Computed values

| Crystal | Symmetry | Functional | Incompressibility [GPa] |
|---|---|---|---|
| tetragonal Ti8Si | No. 139 | r²SCAN | 121 |
| rhombohedral Sc8ZrN6 | No. 148 | r²SCAN | 133 |